Computed values

monoclinic Ta2Ag3K3Se8 (C2/c) by r2SCAN+rVV10 => Pugh's ductility index (B/G) 2.57, longitudinal speed of sound 2.46 km/s, S-wave velocity VS 1.24 km/s, vm 1.39 km/s, characteristic Debye temperature Θ 134 K, κ_min 0.29 W/m-K
monoclinic Tl5I3Br2 (C2/m) by r2SCAN+rVV10 => computed minimum vertical band gap in the presence of SOC 1.91 eV
monoclinic Pt2Ba3O7 (Cc) by r2SCAN => magnetization M 0.08 μ_B/atom
orthorhombic PtAg3F8 (C222) by HSE06 => maximum magnitude of the atomic-sphere moment μ(Ag) 0.52 μ_B, maximum magnitude of the atomic-sphere moment μ(F) 0.13 μ_B